First-principles data

According to r²SCAN+U, orthorhombic Na2InCrF8 [Cmmm] has an unsigned quadrupole coupling constant (QCC) of In of 296 MHz, a highest In NQR frequency of 46.0 MHz, a zz component of the Cr electric-field-gradient tensor in its principal axis system of -6.98 ×10²¹ V/m², a η of the EFG at Cr of 0.27, an unsigned quadrupole coupling constant (QCC) of Cr of 25.3 MHz and a highest Cr NQR frequency of 12.8 MHz.

According to r2SCAN, tetragonal Ti2CrCo [P4/mmm] has an unsigned quadrupole coupling constant (QCC) of Cr of 9.02 MHz, a highest Cr NQR frequency of 4.51 MHz, a zz component of the Co electric-field-gradient tensor in its principal axis system of 2.86 ×10²¹ V/m², a η of the EFG at Co of 0.00, an unsigned quadrupole coupling constant (QCC) of Co of 29.0 MHz and a highest Co NQR frequency of 6.22 MHz.

At the r²SCAN+U level, tetragonal SrMnSi4O10 [P4/ncc] shows an unsigned quadrupole coupling constant (QCC) of Mn of 149 MHz, a highest Mn NQR frequency of 44.6 MHz, a zz component of the Si electric-field-gradient tensor in its principal axis system of -3.21 ×10²¹ V/m² and a η of the EFG at Si of 0.28.

According to r2SCAN, trigonal GaGeO3 [P-31m] has an unsigned quadrupole coupling constant (QCC) of Ge of 34.7 MHz, a highest Ge NQR frequency of 5.79 MHz, a zz component of the O electric-field-gradient tensor in its principal axis system of 10.0 ×10²¹ V/m², a η of the EFG at O of 0.76, an unsigned quadrupole coupling constant (QCC) of O of 6.22 MHz and a highest O NQR frequency of 1.71 MHz.

According to r2SCAN, triclinic K3TcO2(CN)4 [P-1] has an unsigned quadrupole coupling constant (QCC) of O of 4.58 MHz and a highest O NQR frequency of 1.37 MHz.

According to r²SCAN+U, monoclinic CoMnSeO6 [C2/c] has an unsigned quadrupole coupling constant (QCC) of Mn of 36.4 MHz, a highest Mn NQR frequency of 10.7 MHz, a zz component of the Se electric-field-gradient tensor in its principal axis system of 3.75 ×10²¹ V/m² and a η of the EFG at Se of 0.57.

At the r2SCAN level, ZrCo2Si2 [I4/mmm] shows an unsigned quadrupole coupling constant (QCC) of Co of 8.39 MHz, a highest Co NQR frequency of 1.80 MHz, a zz component of the Si electric-field-gradient tensor in its principal axis system of 1.29 ×10²¹ V/m² and a η of the EFG at Si of 0.00.

At the r²SCAN+U level, Ca2Mn(BO3)2 [P-1] shows an unsigned quadrupole coupling constant (QCC) of Mn of 24.4 MHz, a highest Mn NQR frequency of 7.07 MHz, a zz component of the B electric-field-gradient tensor in its principal axis system of 2.69 ×10²¹ V/m², a η of the EFG at B of 0.11, an unsigned quadrupole coupling constant (QCC) of B of 2.64 MHz and a highest B NQR frequency of 1.32 MHz.